Computed values

cubic AlRu [Pm-3m], random distribution of Ru on the Al sublattice, 11.8 defects per 100 lattice sites, i.e. 24% of the Al sublattice, static lattice, directionally averaged | r2SCAN + Kubo-Greenwood on PBEsol geometries (remark: not checked against measurements; run without spin, though such a defect may be magnetic) | residual electrical resistivity 143 uOhm cm | residual electrical resistivity normalized by defect concentration 12 μΩ cm per % of sites
isolated neutral Mg–Mo diatomic system, lowest-energy state found, zero impact parameter, as a function of c.m. collision energy | scalar-relativistic PBE0 (remark: not checked against measurements) | minimum interatomic separation R$_{min}$ in a collision at 1 eV 2.213 angstrom | minimum interatomic separation R$_{min}$ in a collision at 3 eV 1.974 angstrom | minimum interatomic separation R$_{min}$ in a collision at 10 eV 1.605 angstrom | minimum interatomic separation R$_{min}$ in a collision at 30 eV 1.292 angstrom | minimum interatomic separation R$_{min}$ in a collision at 100 eV 0.992 angstrom | minimum interatomic separation R$_{min}$ in a collision at 300 eV 0.723 angstrom
initially bare Ge(100), with buckled dimers (p(2×2)), after adsorbing 6.3 Br per nm², reaction 1/2 Br2(g) → Br(surface), 1.28 nm² cell | rev-vdW-DF2//r2SCAN+rVV10 (remark: r2SCAN+rVV10 missed its lab check on metals) | average ΔE of reaction over the coverage range from zero to the present coverage -1.71 eV | coverage-averaged reaction energy, 4.7 nm⁻² → this coverage -1.74 eV
surface reaction CH$_3$NH$_2$_ads → CH$_3$_ads + NH$_2$_ads on CoSi$_2$(111), Si termination | harmonic transition-state theory on rev-vdW-DF2 (remark: this method missed its lab check on barriers) | log10 k$_{fwd}$ (s⁻¹) at 200 °C -4.7 | log10 k$_{fwd}$ (s⁻¹) at 300 °C -1.4 | log10 k$_{fwd}$ (s⁻¹) at 400 °C 1.0 | log₁₀(k_−1/s⁻¹), reverse step, per site with θ = 1 for each reacting adsorbate, T = 300 °C -7.2 | log10 of the fraction of gas-phase collisions with the surface that lead to reaction at 300 °C -8.4
gas-phase dissociative ionization e⁻ + As(OMe)2 → As(OMe)⁺ + OCH3 + 2 e⁻ | ωB97M-V//ωB97X-D3(BJ) (remark: not checked against measurements) | thermodynamic threshold energy at 0 K 10.95 eV
grain-boundary Co in fcc Cu (Σ13 symmetric tilt, plane (320), axis [001]), replacing Cu, 1.45 solute atoms per nm² | DFT-PBEsol (remark: the solute's site lies off the boundary plane) | magnetic moment of the Co impurity 1.57 μB
β-Si$_3$N$_4$(10-10) surface with 4.5 NH$_2$ and 4.5 NH groups per nm², Hf atom (in C6H18HfN3; bonded to 3 N, and to 2 N of the surface) of the adsorbed product of the step N-H* + Hf(NMe2)4 → N-Hf(NMe2)3* + HNMe2, adsorption density 0.76 nm⁻² | r2SCAN ΔSCF on r2SCAN+rVV10 geometries (remark: not checked against measurements; the product may have lower forms; less sure for a transition metal in a compound) | Hf 4f7/2 binding energy shift relative to Hf bonded to 4 N in gas-phase Hf(NMe2)4 -0.93 eV | initial-state part of the Hf 4f7/2 shift (relative to Hf bonded to 4 N in gaseous Hf(NMe2)4) -0.12 eV | final-state (screening) part of the Hf 4f7/2 shift (relative to Hf bonded to 4 N in gaseous Hf(NMe2)4) -0.81 eV
amorphous TiO2 with 4.1 OH per nm², full inhibitor layer of trimethoxy(propyl)silane (bound by Si(nPr)(OMe)3 + H* → SiC5H13O2* + CH4O), 1.46 nm² cell, 2.0 molecules per nm² | rev-vdW-DF2//r2SCAN+rVV10 (remark: r2SCAN+rVV10 missed its lab check on layers' densities and losses; one patch of a glass that a learned potential made; sensitive to the site) | mean ΔE$_r$ per molecule -0.79 eV | reaction energy of re-inserting the least stable molecule into the layer -0.64 eV
tetragonal AlTiN$_2$ [I4$_1$/amd], $\mathrm{Zn_{N}}$ center, alloy with ordered site occupancies | PBEsol on r2SCAN geometries (remark: not checked against measurements) | E$_{sol}$(Zn) vs. bulk Zn and N$_2$ 9.14 eV
one Sn atom on free-standing monolayer 1H-WS2 with one S vacancy in the upper face, where it lands from below | r2SCAN+rVV10 | net atomic charge of Sn from Bader analysis 0.70 e | Sn magnetic moment (Hirshfeld) 0.69 μB | net magnetic moment (spin) 0 μB | shortest Sn–S distance d$_{min}$ 2.65 angstrom
Al(Me-amd)(CH3) adsorbed on Al-terminated θ-CuAl2(001), Me-amd: N,N'-dimethylacetamidinate | RPBE//rev-vdW-DF2 (remark: the same calculation in rev-vdW-DF2 missed its lab check) | formation energy relative to Al(s), CH$_4$(g), NH$_3$(g) and H$_2$(g) 4.87 eV
Mo–O bond cleavage in MoO$_2$(OH)-OMoO$_2$OH (a cluster model of MoO$_3$) by HF together with H$_3$O⁺ in aqueous solution, 3 additional explicit water molecules, 1 M preassociated etchant, incoming ligand binds to the metal first | ωB97M-V/C-PCM//B3LYP-D4 (remark: this method missed its lab check; includes the metal's uptake of water; the metal may hold too few waters; forms with a further bridge, which can be much lower, were left out) | ΔG$_{RC}$ relative to isolated reactants (T = 25 °C) 54.8 kJ/mol | G$_{rel}$ of the 1st intermediate (intact bond, new metal-bound group other than H2O, T = 25 °C, referenced to separated reactants) 1.6 kJ/mol | G$_{rel}$ of the 2nd TS (H transfer, 25 °C, reference: reactants at infinite separation) 6.4 kJ/mol | ΔG(separated reactants → Int2) at 25 °C, with the bond still intact and a new ligand other than water on the metal 6.1 kJ/mol | Gibbs free energy change from the separated reactants to the product complex at 25 °C 56.9 kJ/mol
dehydrated surface of amorphous SiO$_2$ bearing strained, exposed Si centers and 1.4 free OH groups per square nanometer, RuO4 adsorbed, A = 1.45 nm², P = 10 Pa | transition-state theory on HSE06-D3(BJ)//r2SCAN+rVV10 (remark: not checked against measurements; one patch of a glass that a learned potential made; the slab has a lower form) | log10 of the equilibrium fractional coverage by the intact molecule at 250 °C, ignoring reactions -6.5
orthorhombic NiSi [Pnma], (110) slab, outer planes as cut: Si/Si/Ni2/Si at depths of 0.0/0.4/0.9/1.4 Å, axes: 5.2 × 3.4 × 5.6 Å | r2SCAN+rVV10//rev-vdW-DF2 (remark: not checked against measurements) | surface energy σ (at mid-range chemical potentials) 2.0 J/m²
O vacancy in the vicinity of the a-In$_3$GaZn$_2$O$_8$/a-Al$_2$O$_3$ interface, 6.6 Å into the amorphous In3GaZn2O8 from interface 2, total charge +1, reaction: H in the O vacancy → the vacancy + H on a nearby anion | DFT-r2SCAN (remark: one path at one site in one model; an end point may not be fully relaxed; not checked against measurements) | barrier for the forward reaction 0.69 eV
dissociation of adsorbed CH$_3$OH into adsorbed CH$_2$OH and an adsorbed H atom on Si-terminated PtSi(011) (axes b < a < c) | optB88-vdW//rev-vdW-DF2 (remark: not checked against measurements) | surface reaction energy ΔE, each adsorbate in its own cell -0.49 eV
gas-phase reaction TiCl2(NMe2)2 → TiCl2(NMe2) + NMe2 | CCSD(T)//PBE0-D3(BJ) (remark: not checked against measurements) | ΔH$_{diss}$(298 K) of the bond 330.7 kJ/mol
amorphous HfO2 on amorphous In2O3, O atom (bonded to 1 H at 0.97 Å, 2 In at 2.13 to 2.18 Å and 1 Hf at 2.49 Å; bonded to the added H; 0.7 Å into the amorphous In2O3 from the interface) at an O vacancy with added 2 H (charge +4; 2.1 Å into the amorphous In2O3 from the interface) in a stack | r2SCAN ΔSCF on HSE06 geometries (remark: atoms' shifts narrowly missed their lab check; one small model of the interface; the passivant doesn't stay bonded at the defect) | O 1s core-level shift relative to the same atom in the defect-free structure 2.92 eV
wurtzite AlN with Lu on 16.7% of the cation sites, stress-free, one quasi-random Al40Lu8N48 cell, lowest unconstrained path found for polarization reversal in 48 formula units | DFT-r2SCAN (remark: not checked against measurements) | polarization switching barrier 73.6 meV per formula unit
rutile TiO$_2$/HfO$_2$ (100) superlattice, 3 and 1 cation planes in turn, stress-free, space group P2, the ideal rutile cell's axes, single domain at 0 K and fixed strain | DFT-PBEsol (remark: the same calculation in r2SCAN+rVV10 missed its lab check; the cell is polar, so this may be a frozen ferroelectric's response; undoped rutile TiO2 comes out much too soft) | minimum eigenvalue of the total (electronic + ionic) dielectric tensor 62.1 | intermediate principal static dielectric constant 70.1 | ε$_{static}$ (largest eigenvalue) 74.0
orthorhombic Ga$_2$NiCa [Cmcm], DFT-r2SCAN optimised structure, a$_0$ < c$_0$ < b$_0$ | r2SCAN with spin–orbit coupling | average carrier speed at the Fermi level 6.51 ×10⁵ m/s
amorphous In-Ga-Zn oxide (In:Ga:Zn = 1:1:2), O atom (bonded to 2 In and 2 Zn; 3.17 Å from the defect) at an O vacancy (charge 0; the missing O was bonded to 2 In and 2 Zn; nearest metals Zn at 1.7 Å, In at 1.7 Å, In at 2.3 Å, Zn at 3.0 Å and Ga at 3.5 Å) | LAK on r2SCAN geometries (remark: such values missed their lab check; a learned potential made the glass; the structure isn't a minimum in HSE06) | nuclear quadrupole coupling constant C_Q of ¹⁷O -2.15 MHz
SiI$_3$CH$_3$* → SiI$_2$CH$_3$* + I* on the Si-terminated tetragonal MoSi$_2$(112) surface | harmonic transition-state theory on RPBE//rev-vdW-DF2 | log₁₀(k_−1/s⁻¹), reverse step, per site with θ = 1 for each reacting adsorbate, T = 300 °C -2.9 | log10 of the fraction of gas-phase collisions with the surface that lead to reaction at 300 °C -10.1
superlattice of alternating (110) layers of perovskite SrTiO$_3$ and BaZrO$_3$, 1 and 1 cation planes in turn, stress-free, space group Fmm2, pseudocubic axes a ≤ b | r2SCAN+rVV10 (remark: not checked against measurements; omits the quantum motion that keeps real SrTiO3 non-polar) | avg. Ti polar shift ∥ a 0.000 angstrom | average polar displacement of Ti along b 0.000 angstrom | mean Ti polar displacement ⟨u$_c$⟩ 0.216 angstrom